SrMg8Al4 (space group I4/mmm)
functional: r2SCAN
ρλ figure of merit along the worst transport axis: 20.4 ×10⁻¹⁶ Ω m²

Ag3Au6Ge (space group P2_1/m)
functional: r2SCAN
ρλ figure of merit along the worst transport axis: 17.3 ×10⁻¹⁶ Ω m²

Ba2In4GaSn3 (space group P-4m2)
functional: r2SCAN
ρλ figure of merit along the worst transport axis: 189 ×10⁻¹⁶ Ω m²

Sc2IrSi3 (space group Cm)
functional: r2SCAN
ρλ figure of merit along the worst transport axis: 23.3 ×10⁻¹⁶ Ω m²

ordered Zr0.5Ti1.5Ge (space group I4mm)
functional: r2SCAN
ρλ figure of merit along the worst transport axis: 44.9 ×10⁻¹⁶ Ω m²

Na2PdP (space group Cmcm)
functional: r2SCAN
ρλ figure of merit along the worst transport axis: 99.3 ×10⁻¹⁶ Ω m²
spin polarisation of the current: -28 %

BaMgAuAl2 (space group Imm2)
functional: r2SCAN
ρλ figure of merit along the worst transport axis: 18.3 ×10⁻¹⁶ Ω m²

DyRu2P2 (space group I4/mmm)
functional: r2SCAN
ρλ figure of merit along the worst transport axis: 19.7 ×10⁻¹⁶ Ω m²

La2Ag4ZnGa3 (space group P-4m2)
functional: r2SCAN
ρλ figure of merit along the worst transport axis: 22.6 ×10⁻¹⁶ Ω m²

TaP4 (space group C2/c)
functional: r2SCAN
ρλ figure of merit along the worst transport axis: 27.8 ×10⁻¹⁶ Ω m²

LaSi2 (space group C2/m)
functional: r2SCAN
ρλ figure of merit along the worst transport axis: 55.8 ×10⁻¹⁶ Ω m²

YPdZn (space group Cmcm)
functional: r2SCAN
ρλ figure of merit along the worst transport axis: 17.3 ×10⁻¹⁶ Ω m²

YCo2SiB (space group I4mm)
functional: r2SCAN
ρλ figure of merit along the worst transport axis: 17.7 ×10⁻¹⁶ Ω m²

Pt9CuGa2 (space group P4/mmm)
functional: r2SCAN
ρλ figure of merit along the worst transport axis: 11.7 ×10⁻¹⁶ Ω m²

YCoNi (space group Imma)
functional: r2SCAN
ρλ figure of merit along the worst transport axis: 22.3 ×10⁻¹⁶ Ω m²

Mn3Pd12Si (space group P4/mmm)
functional: r2SCAN
ρλ figure of merit along the worst transport axis: 12.6 ×10⁻¹⁶ Ω m²
spin polarisation of the current: 14 %

Mg3Ni2Ir3B (space group P-62m)
functional: r2SCAN
ρλ figure of merit along the worst transport axis: 19.9 ×10⁻¹⁶ Ω m²
spin polarisation of the current: -1 %

PrPd2Si2 (space group I4/mmm)
functional: r2SCAN
ρλ figure of merit along the worst transport axis: 14.9 ×10⁻¹⁶ Ω m²

La6As3P2Se (space group C2/m)
functional: r²SCAN+rVV10
ρλ figure of merit along the worst transport axis: 47.2 ×10⁻¹⁶ Ω m²

Ca3RhZn8 (space group R3m)
functional: r2SCAN
ρλ figure of merit along the worst transport axis: 20.2 ×10⁻¹⁶ Ω m²

Ti4Ta4Mo3 (space group C2/m)
functional: r2SCAN
ρλ figure of merit along the worst transport axis: 21.8 ×10⁻¹⁶ Ω m²

Sc2InN (space group Cmcm)
functional: r2SCAN
ρλ figure of merit along the worst transport axis: 38.5 ×10⁻¹⁶ Ω m²
spin polarisation of the current: 14 %

La3Ag2Sn4 (space group C2/m)
functional: r2SCAN
ρλ figure of merit along the worst transport axis: 45.9 ×10⁻¹⁶ Ω m²

Ag2MnGaS4 (space group I-4)
functional: r2SCAN
ρλ figure of merit along the worst transport axis: 47.9 ×10⁻¹⁶ Ω m²
spin polarisation of the current: 100 %

ZrNi4Al8 (space group I4/mmm)
functional: r2SCAN
ρλ figure of merit along the worst transport axis: 16.2 ×10⁻¹⁶ Ω m²

Ca2Al3Si4 (space group Cmc2_1)
functional: r2SCAN
ρλ figure of merit along the worst transport axis: 39.6 ×10⁻¹⁶ Ω m²

LaZnSn (space group P6_3/mmc)
functional: r2SCAN
ρλ figure of merit along the worst transport axis: 23.9 ×10⁻¹⁶ Ω m²

NiCu (space group Pmma)
functional: r2SCAN
ρλ figure of merit along the worst transport axis: 11.8 ×10⁻¹⁶ Ω m²

Sc2Mo4Ni3C3 (space group C2/c)
functional: r2SCAN
ρλ figure of merit along the worst transport axis: 25.4 ×10⁻¹⁶ Ω m²
spin polarisation of the current: 9 %

ZrMnFe (space group Imma)
functional: r2SCAN
ρλ figure of merit along the worst transport axis: 16.6 ×10⁻¹⁶ Ω m²
spin polarisation of the current: 42 %

La2Ni16In (space group R3m)
functional: r2SCAN
ρλ figure of merit along the worst transport axis: 20.3 ×10⁻¹⁶ Ω m²
spin polarisation of the current: 55 %

Pt9AuAl2 (space group P4/mmm)
functional: r2SCAN
ρλ figure of merit along the worst transport axis: 18.6 ×10⁻¹⁶ Ω m²